crystal, case, functional, remark, result
"hydroxylated monoclinic HfO2(-111), with 2.3 terminal OH and 2.3 bridging OH per nm²", "F atom (bonded to C, and to Hf of the surface) of intact adsorbed hexafluorobutadiene, coverage 0.76 per nm²", HSE06 ΔSCF on r²SCAN+rVV10 geometries, "its lab check passed, but had no case like this; a bond of the surface opens", "core-level F 1s binding energy (from the vacuum level of the adsorbate-free surface, calibrated to one measured line) 693.55 eV"
"OH/H-terminated Si(100)-(2×1) (one of each per dimer, all OH on the same side of the dimer row)", "F atom (bonded to Si of the surface; accepting an H bond from O) of reacted NF3 (split into N (on Si) and 3 × F (on Si)), 0.85 nm⁻² coverage", r²SCAN ΔSCF on r²SCAN+rVV10 geometries, other products may be lower, "core-level F 1s binding energy (from the vacuum level of the adsorbate-free surface, calibrated to one measured line) 689.42 eV"
(0001) surface of α-quartz (SiO₂) with 9.7 geminal silanol groups per nm², "F atom (in CF2; bonded to C; one of 2 alike) of reacted CF2 (turned into CHF2O (with OH from the slab, on Si)), 0.70 nm⁻² coverage", HSE06 ΔSCF on r²SCAN+rVV10 geometries, "its lab check passed, but had no case like this; other products may be lower", "core-level F 1s binding energy (from the vacuum level of the adsorbate-free surface, calibrated to one measured line) 692.39 eV"
OH-terminated amorphous InGaZnO₄ (6.9 OH nm⁻²), "F atom (bonded to Mo; accepting an H bond from O; one of 4 alike) of intact adsorbed MoF6, 0.86 nm⁻² coverage", HSE06 ΔSCF on r²SCAN+rVV10 geometries, "its lab check passed, but had no case like this; one small patch, and a learned potential made the glass; the surface is metastable, as it has a lower form; at best metastable, as a reacted form is lower; a bond of the surface opens", "core-level F 1s binding energy (from the vacuum level of the adsorbate-free surface, calibrated to one measured line) 689.62 eV"
(110) surface of molybdenum with a 2×1 superstructure of oxygen in threefold hollows at half-monolayer coverage, "F atom (bonded to 3 Mo of the surface; one of 2 alike) of reacted XeF2 (split into Xe (with no bond to the surface) and 2 × F (on Mo)), 0.89 nm⁻² coverage", r²SCAN ΔSCF on r²SCAN+rVV10 geometries, "its lab check passed, but had no case like this; other products may be lower", "core-level F 1s binding energy (from the Fermi level, calibrated to one measured line) 684.36 eV"
clean Ru(0001), "F atom (bonded to Mo, and to Ru of the surface; F-Mo 2.10 Å, F-surface Ru 2.19 Å; one of 2 alike) of intact adsorbed MoF6, 0.99 nm⁻² coverage", PBEsol ΔSCF on r²SCAN+rVV10 geometries, "its lab check passed, but had no case like this; at best metastable, as a reacted form is lower", "core-level F 1s binding energy (from the Fermi level, calibrated to one measured line) 683.38 eV"
hydroxylated alpha-phase Al₂O₃ (0001) with 15.3 × 10¹⁴ bridging OH groups per cm², "F atom (bonded to Ti; one of 2 alike) of intact adsorbed TiF4, 0.73 nm⁻² coverage", r²SCAN ΔSCF on r²SCAN+rVV10 geometries, "its lab check passed, but had no case like this", "core-level F 1s binding energy (from the vacuum level of the adsorbate-free surface, calibrated to one measured line) 689.48 eV"